Simulation summary

According to r²SCAN+rVV10, HgCdO2 (C2/m) has a density of 9.53 g/cm^3, an energy relative to competing phases of -13 meV/atom and an atomisation energy per atom of 2.84 eV/atom. At the r2SCAN level, Sr2Pd2Ag15 (R-3m) shows a density of 8.93 g/cm^3, an energy relative to competing phases of 44 meV/atom, an atomisation energy per atom of 3.01 eV/atom and a DOS at EF of 0.31 per eV per atom. According to r2SCAN, Ca2PdO4 (I4/mmm) has a density of 4.70 g/cm^3, an energy relative to competing phases of 157 meV/atom, an atomisation energy per atom of 4.79 eV/atom and a DOS at EF of 0.35 per eV per atom. According to r2SCAN, CuScS₂ (P3m1) has a density of 3.96 g/cm^3, an energy relative to competing phases of -30 meV/atom and an atomisation energy per atom of 4.95 eV/atom. According to r²SCAN+rVV10, SrIn2Sn2 (P-3m1) has a density of 5.93 g/cm^3, an energy relative to competing phases of 8 meV/atom, an atomisation energy per atom of 3.22 eV/atom and a DOS at EF of 0.18 per eV per atom. According to r²SCAN+U, SrNi₂(PO₄)₂ (P1̄) has a density of 4.37 g/cm^3 and an energy relative to competing phases of -6 meV/atom. According to r²SCAN+rVV10, gadolinium tritelluride (Cmcm) has a density of 7.40 g/cm^3, an energy relative to competing phases of -19 meV/atom, an atomisation energy per atom of 4.04 eV/atom and a DOS at EF of 0.20 per eV per atom. At the r²SCAN+rVV10 level, Hf₃Ni₃Sb₄ (I4̄3d) shows a density of 10.87 g/cm^3, an energy relative to competing phases of 25 meV/atom and an atomisation energy per atom of 5.23 eV/atom. At the r2SCAN level, SrCa₃Ni (Pnma) shows a density of 2.37 g/cm^3, an energy relative to competing phases of 67 meV/atom, an atomisation energy per atom of 2.53 eV/atom and a DOS at EF of 0.52 per eV per atom. According to r2SCAN, B-niobia (without spin polarization) has a density of 5.22 g/cm^3 and an atomisation energy per atom of 6.76 eV/atom. Experimentally, Nb2O5 (B, C2/c) has a density of 5.29 g/cm³ (X-ray). Experimentally, Nb2O5 (phase not stated) has a cohesive energy of 6.79 eV per atom. At the r2SCAN level, MnNi₅ (Cmmm) shows a density of 8.78 g/cm^3, an energy relative to competing phases of 7 meV/atom and an atomisation energy per atom of 4.53 eV/atom. According to r2SCAN, Pd₂AgSi₄ (R3̄m) has a density of 6.18 g/cm^3, an energy relative to competing phases of 224 meV/atom, an atomisation energy per atom of 4.32 eV/atom and a DOS at EF of 0.33 per eV per atom. According to r2SCAN, Y₄NiAu₃ (Amm2) has a density of 9.11 g/cm^3, an energy relative to competing phases of 10 meV/atom, an atomisation energy per atom of 4.73 eV/atom and a DOS at EF of 0.68 per eV per atom. According to optB86b-vdW, TaMoSe4 (P-6m2) has a density of 7.75 g/cm^3, an energy relative to competing phases of 19 meV/atom and a DOS at EF of 0.47 per eV per atom. According to r2SCAN, Hf₆NiAl₂ (P6̄2m) has a density of 11.22 g/cm^3, an energy relative to competing phases of -25 meV/atom, an atomisation energy per atom of 5.92 eV/atom and a DOS at EF of 0.80 per eV per atom. According to r2SCAN, MgAlCrS₄ (Imma) has a density of 2.92 g/cm^3, an energy relative to competing phases of 5 meV/atom and an atomisation energy per atom of 4.26 eV/atom. At the r²SCAN+rVV10 level, Y₆P₅ (C2/m) shows a density of 4.28 g/cm^3, an energy relative to competing phases of -4 meV/atom, an atomisation energy per atom of 5.70 eV/atom and a DOS at EF of 0.23 per eV per atom. At the r2SCAN level, Sm₂InGe₂ (P4/mbm) shows a density of 7.81 g/cm^3, an energy relative to competing phases of -17 meV/atom and a DOS at EF of 0.42 per eV per atom. According to r2SCAN, BaSrZr₂O₆ (Cmmm) has a density of 5.78 g/cm^3, an energy relative to competing phases of 22 meV/atom and an atomisation energy per atom of 6.80 eV/atom. At the r2SCAN level, La2PtO4 (I4/mmm) shows a density of 8.50 g/cm^3, an energy relative to competing phases of 78 meV/atom and an atomisation energy per atom of 6.33 eV/atom. According to r²SCAN+rVV10, Mg₂CdS₃ (Cmc2₁) has a density of 3.06 g/cm^3, an energy relative to competing phases of 33 meV/atom and an atomisation energy per atom of 3.73 eV/atom. At the vdW-DF-cx level, Mo₂SeS₃ (P3m1) shows a density of 5.59 g/cm^3 and an energy relative to competing phases of 6 meV/atom. According to r2SCAN, SrNb6O16 (Amm2) has a density of 5.04 g/cm^3, an energy relative to competing phases of 19 meV/atom and an atomisation energy per atom of 6.70 eV/atom. At the r2SCAN level, La₄P₃Br (R3̄m) shows a density of 5.34 g/cm^3, an energy relative to competing phases of 34 meV/atom, an atomisation energy per atom of 5.23 eV/atom and a DOS at EF of 0.46 per eV per atom. According to r²SCAN+rVV10, SnS2 (P42/nmc) has a density of 3.92 g/cm^3, an energy relative to competing phases of 107 meV/atom and an atomisation energy per atom of 3.62 eV/atom. When SnS2 (P-3m1) is measured, the cohesive energy is 3.49 eV per atom (heats of formation). When SnS2 (berndtite (beta), P-3m1) is measured, the density is 4.46 g/cm³. At the r2SCAN level, Zr₄InN₂ (P6₃/mmc) shows a density of 7.05 g/cm^3, an energy relative to competing phases of 36 meV/atom, an atomisation energy per atom of 6.23 eV/atom and a DOS at EF of 0.68 per eV per atom. At the r2SCAN level, ZnSn₃Nb₂O₉ (Cm) shows a density of 5.78 g/cm^3, an energy relative to competing phases of 88 meV/atom and an atomisation energy per atom of 5.34 eV/atom. According to r²SCAN+rVV10, MgHg₂Se₃ (Imm2) has a density of 6.56 g/cm^3, an energy relative to competing phases of 36 meV/atom and an atomisation energy per atom of 2.52 eV/atom. At the r2SCAN level, Y₂Tl₃ (P4/m) shows a density of 9.70 g/cm^3, an atomisation energy per atom of 3.30 eV/atom and a DOS at EF of 0.49 per eV per atom. According to r2SCAN, Y₆SbO₁₂ (R3̄) has a density of 5.46 g/cm^3, an energy relative to competing phases of 27 meV/atom, an atomisation energy per atom of 6.61 eV/atom and a DOS at EF of 0.43 per eV per atom. At the r2SCAN level, zircon-type yttrium orthovanadate shows a density of 4.24 g/cm^3, an energy relative to competing phases of -203 meV/atom and an atomisation energy per atom of 6.64 eV/atom. When it is measured, the density is 4.22 g/cm³ (298 K). At the r2SCAN level, potassium tetraperoxotantalate (I4̄2m) shows a density of 3.93 g/cm^3, an energy relative to competing phases of 123 meV/atom and an atomisation energy per atom of 4.34 eV/atom.